With rev-vdW-DF2, we obtain for the reaction Ir(Cp)* → Ir* + (Cp)* on Ir(100) (remark: this method puts whole depositions too far uphill) a reaction energy (each species adsorbed separately) of -0.16 eV.

With optB88-vdW//rev-vdW-DF2, we obtain for the reaction between surface-bound RuF5 and Al that leaves RuF4 and AlF adsorbed on a RuAl(110) surface terminated by both aluminum and ruthenium (remark: this method puts whole depositions too far uphill) a reaction energy (each species adsorbed separately) of -2.10 eV.

With r²SCAN on r²SCAN+rVV10 geometries, we obtain for the reaction Si-O + H2 → Si-H + H-O of one molecule with one Si-O bond in amorphous Hf2Si2O5N2 (at one 1.63 Å bond picked for a low product, with the attacked Si bonded to 1 O and 3 N, and the leaving O to 1 Si and 2 Hf at angles of 123° and 126° to the bond) (remark: the same calculation in r2SCAN+rVV10 missed its lab check on reaction energies; a learned potential made the glass; other bonds change too; the search is unsure in glasses with a metal) a reaction energy (from the free gas and the empty glass, negative if favourable) of 0.19 eV.

With rev-vdW-DF2//r²SCAN+rVV10, we obtain for the reaction F* + H* → HF(g) (recombinative desorption) at neighbouring atoms of two dimers in one row (Ge-F and Sn-H) on otherwise clean Ge(001)-2×1 (2.56 nm² cell) (remark: not checked against measurements) a reaction energy (to the separated products) of 0.72 eV, a reaction energy (to the adsorbed products, before desorption) of 0.52 eV and a desorption energy of the gaseous product of 0.20 eV.

Calculations on the reaction Si-O + HCl → Si-Cl + H-O of one molecule with one Si-O bond in La2Si2O7 in the amorphous state (at one 1.63 Å bond picked for a low product, with the attacked Si bonded to 4 O, and the leaving O to 1 Si and 3 La at angles of 86°, 89° and 155° to the bond) with PBE0-D3(BJ) on r²SCAN+rVV10 geometries (remark: the same calculation in r2SCAN+rVV10 missed its lab check on reaction energies; a learned potential made the glass; other bonds change too; the search is unsure in glasses with a metal; the molecule falls apart with no barrier; includes a lasting rearrangement of the glass) yield a reaction energy (from the free gas and the empty glass, negative if favourable) of -0.09 eV.

Calculations on the ligand transfer F* + SiCl4 → Cl* + SiFCl3, which hands Cl to a top Al atom (originally bonded to 5 F; already with 1 Cl in place of as many F) on α-AlF3(01-12) at its fivefold site (1.92 nm² cell) with r²SCAN+rVV10 (remark: not checked against measurements; other bonds change too; the ligand ends on another atom) yield a reaction energy (from the most strongly bound state found to the separated products) of 1.11 eV.

With optB88-vdW//rev-vdW-DF2, we obtain for the reaction Mo((CH3)3CN)2(N(CH3)2)2* → Mo((CH3)3CN)2(N(CH3)2)* + N(CH3)2* on Si-terminated Mo3Si(110) (remark: this method puts whole depositions too far uphill) a reaction energy (each species adsorbed separately) of -0.58 eV.

Calculations on the elementary step CO2* → CO* + O* on Si-terminated WSi2(112) (tetragonal phase) at an initial O* coverage of 12.9 nm⁻² (slab area 1.24 × 10⁻¹⁴ cm² per cell) with rev-vdW-DF2 (remark: not checked against measurements; the surface itself rearranges; the layer rearranges into a higher form than its reference, and a lower one may exist; may include a further rebuilding of the surface) yield a reaction energy (each species adsorbed separately) of -0.54 eV.

With r²SCAN+rVV10//rev-vdW-DF2, we obtain for BH2F* → BH2* + F* on Rh(100) (remark: not checked against measurements) a reaction energy (each species adsorbed separately) of -1.94 eV.

Calculations on the reaction Zr(cyclo[CCHCHCHCH])Cl3* → ZrCl3* + cyclo[CCHCHCHCH]* on Si-terminated ZrSi2(021) (axes c < a < b) with RPBE//rev-vdW-DF2 (remark: this method puts whole depositions too far uphill) yield a reaction energy (each species adsorbed separately) of 0.01 eV.

With ωB97M-V//r²SCAN+rVV10, we obtain for the reaction NH2* → NH* + H* (decomposition of an adsorbed fragment; the group's H moves to a surface C atom that is bonded to its site) at the two atoms of one dimer (C-NH2 and bare C) on otherwise H-covered diamond(001)-2×1 (slab model with a 1.01 nm² lateral cell) (remark: not checked against measurements) a reaction energy of -0.31 eV.

With RPBE//rev-vdW-DF2, we obtain for the elementary step Hf(CH3)2* → Hf(CH2)(CH3)* + H* on the Si-terminated (210) surface of HfSi (cell with b < c < a) (remark: this method puts whole depositions too far uphill) a reaction energy (each species adsorbed separately) of 0.70 eV.

Calculations on the reaction Si-N + H2 → Si-H + H-N of one molecule with one Si-N bond in Si4O5N2 in the amorphous state (lowest located in a site search for this bond type) with r²SCAN on r²SCAN+rVV10 geometries (remark: the same calculation in r2SCAN+rVV10 missed its lab check on reaction energies; a learned potential made the glass) yield a reaction energy (from the free gas and the empty glass, negative if favourable) of -1.45 eV.

Calculations on the reaction Ru(Me-amd)2(CO)2* → Ru(Me-amd)2(CO)* + CO* on Ru/Si-terminated CsCl-type RuSi(110) (Me-amd: N,N'-dimethylacetamidinate) with optB88-vdW//rev-vdW-DF2 (remark: this method puts whole depositions too far uphill) yield a reaction energy (each species adsorbed separately) of -2.39 eV.

With optB88-vdW//rev-vdW-DF2, we obtain for the reaction Pt(CH3)3(Cp)* → Pt(cyclo[CCHCHCHCH])(CH3)3* + H* on Pt(111) (remark: this method puts whole depositions too far uphill; an adsorbate's ring lies on the surface, and has nearly left its metal; a pose with a barely broken bond is lower) a reaction energy (each species adsorbed separately) of -1.46 eV.

With optB88-vdW//rev-vdW-DF2, we obtain for Si2H6* scission to SiH3SiH2* + H* over Ni-terminated δ-phase Ni2Si (100) (lattice axes b < a < c) carrying 5.7 preadsorbed CO per nm² (slab area 1.05 × 10⁻¹⁴ cm² per cell) (remark: not checked against measurements; an adsorbate has partly split; it may split as it lands; the layer rearranges into a higher form than its reference, and a lower one may exist) a reaction energy (each species adsorbed separately) of -0.23 eV.

Calculations on the reaction CH3OH* → CH3O* + H* on Ru(10-15) precovered with 8.9 O per nm² (1.35 nm² cell) with optB88-vdW//rev-vdW-DF2 (remark: not checked against measurements; the layer rearranges into a higher form than its reference, and a lower one may exist; the search may have missed a lower arrangement of the layer) yield a reaction energy (each species adsorbed separately) of 0.37 eV.

Calculations on the reaction NH3* + O* → NH2* + OH* on Al-terminated Ni2Al3(10-11) with r²SCAN+rVV10//rev-vdW-DF2 (remark: not checked against measurements) yield a reaction energy (each species adsorbed separately) of -0.18 eV.

With rev-vdW-DF2//r²SCAN+rVV10, we obtain for the etch step HCl(g) → Cl (on 1 Al) + H (on 1 O), with the surface's O-Al and O-Al parted (HCl splitting its H-Cl bond, starting over Al and O) on a-Al2O3 with a surface fluorine concentration of 7.2 at./nm² (simulation box with 1.11 nm² in-plane area) (remark: not checked against measurements; a surface atom is also pulled from its site; one patch of a glass that a learned potential made; the surface is metastable, as it has a lower form) a reaction energy (from the separated reactants to the product) of -1.11 eV.

With RPBE//r²SCAN+rVV10, we obtain for the reaction O-Co(EtCp)* + H2O → O-Co(OH)* + EtCpH (co-reactant's ligand exchange; following O-H* + Co(EtCp)2 → O-Co(EtCp)* + EtCpH; the grafted Co is bonded to one O and one OH of the surface) on α-cristobalite SiO2(101) surface with a single-silanol density of 4.9 nm⁻² (slab model with a 1.63 nm² lateral cell) (remark: not checked against measurements) a reaction energy (from the separated reactants to the separated products) of 0.25 eV, a reaction energy (from the separated reactants to the adsorbed products, before desorption) of -0.16 eV and a desorption energy of the gaseous product of 0.42 eV.

Calculations on the reaction SiH2CH3* + H* → SiH2* + CH4(g) (elimination from an adsorbed fragment; the group's CH3 leaves with the other site's H) at the two atoms of one dimer (Ge-SiH2CH3 and Ge-H) on otherwise H-passivated Ge(001)-2×1 surface (slab model with a 2.56 nm² lateral cell) with rev-vdW-DF2//r²SCAN+rVV10 (remark: not checked against measurements) yield a reaction energy (to the separated products, at the best site found) of 0.86 eV.

With optB88-vdW//rev-vdW-DF2, we obtain for loss of one H atom from adsorbed SiHF to the surface, forming SiF* and H*, on Si-terminated Mo5Si3(110) (remark: not checked against measurements) a reaction energy (each species adsorbed separately) of -0.14 eV.

Calculations on the reaction Si-O + CH3OH → Si-OCH3 + H-O of one molecule with one Si-O bond in organosilicate glass (SiCOH) with one methyl group to each Si (modelled as Si22C22O33H66) (at one 1.63 Å bond picked as typical, with the attacked Si bonded to 3 O and 1 C, and the leaving O to 2 Si at an angle of 130° to the bond) with r²SCAN+rVV10 (remark: this method missed its lab check on reaction energies; the glass is a bond-switching model) yield a reaction energy (from the free gas and the empty glass, negative if favourable) of 0.04 eV.

With r²SCAN+rVV10//rev-vdW-DF2, we obtain for the reaction Al(N(CH3)2)2* → Al(N(CH3)2)* + N(CH3)2* on Al/Cu-terminated η2-CuAl(001) (axes b < c < a) (remark: this method puts whole depositions too far uphill) a reaction energy (each species adsorbed separately) of 0.63 eV.

Calculations on the reaction Ta-N + CH3OH → Ta-OCH3 + H-N of one molecule with one Ta-N bond in Ta3N5 in the amorphous state (averaged over 3 representative bonds) with rev-vdW-DF2 on r²SCAN+rVV10 geometries (remark: the same calculation in r2SCAN+rVV10 missed its lab check on reaction energies; a learned potential made the glass; the search is unsure in glasses with a metal; many such bonds gave no path; at some sites the attacked bond doesn't fully break) yield a reaction energy (from the free gas and the empty glass, negative if favourable) of 2.45 eV.

Calculations on the etch step (*N)3Si(NH2) + HCl(g) → (*N)2SiCl(NH2) + *NH (HCl breaking the Si-N back bond) on amorphous Si3N4 with 4.3 NH2 and 4.3 NH per nm² (at a site where one Si atom starts bonded to N at 1.73, N at 1.73, N at 1.79, N at 1.79 Å, 1.16 nm² cell) with r²SCAN+rVV10 (remark: not checked against measurements; its edge-sharing tetrahedra may be unusually reactive; one patch of a glass that a learned potential made; one site of one small amorphous model; the surface is metastable, as it has a lower form) yield a reaction energy (from the separated reactants to the product) of 0.30 eV.

Calculations on the reaction SiBr(CH3)3* → SiBr(CH3)2* + CH3* on W(110) with rev-vdW-DF2 (remark: not checked against measurements) yield a reaction energy (each species adsorbed separately) of 0.88 eV.

Calculations on the reaction Al(acac)(CH3)* → Al(acac)* + CH3* on Al-terminated NiAl(100) (acac: acetylacetonate) with r²SCAN+rVV10//rev-vdW-DF2 (remark: this method puts whole depositions too far uphill) yield a reaction energy (each species adsorbed separately) of 0.63 eV.

Calculations on the reaction O-H* + WF6 → O-WF5* + HF (first ligand exchange) on (010)-oriented β-Ga2O3 with a hydroxylated surface, 5.8 terminal and 5.8 bridge-bonded OH per nm² (slab model with a 1.37 nm² lateral cell) with RPBE//r²SCAN+rVV10 (remark: not checked against measurements) yield a reaction energy (from the separated reactants to the separated products) of 0.25 eV, a reaction energy (from the separated reactants to the separated products, at the best site found) of -0.02 eV, a reaction energy (from the separated reactants to the adsorbed products, before desorption) of -0.01 eV and a desorption energy of the gaseous product of 0.26 eV.

With r²SCAN on r²SCAN+rVV10 geometries, we obtain for the reaction S-S + HCl → S-Cl + H-S of one molecule with one S-S bond in GeS2 in the amorphous state (one 2.05 Å target bond screened for a low TS, attacked S coordinated by 1 S and 1 Ge, leaving S coordinated by 1 S and 1 Ge at 100° to the bond) (remark: the same calculation in r2SCAN+rVV10 missed its lab check on reaction energies; a learned potential made the glass; the attacked bond doesn't fully break) a reaction energy (from the free gas and the empty glass, negative if favourable) of 1.22 eV.

Calculations on the reaction Ta-O + CH3OH → Ta-OCH3 + H-O of one molecule with one Ta-O bond in Ta2O5 in the amorphous state (for cleavage of one 1.9 Å bond selected for a low transition-state energy, where the attacked Ta has 6 O neighbors and the departing O has 2 Ta neighbors, with an Ta–O–Ta angle of 130°) with r²SCAN+rVV10 (remark: this method missed its lab check on reaction energies; a learned potential made the glass; other bonds change too; the search is unsure in glasses with a metal; the attacked bond doesn't fully break) yield a reaction energy (from the free gas and the empty glass, negative if favourable) of -0.65 eV.

Calculations on the elementary step (CH3)3CNH* → CH3C(CH3)NH* + CH3* on HfN(100) with mixed Hf/N termination with r²SCAN+rVV10//rev-vdW-DF2 (remark: not checked against measurements) yield a reaction energy (each species adsorbed separately) of -0.26 eV.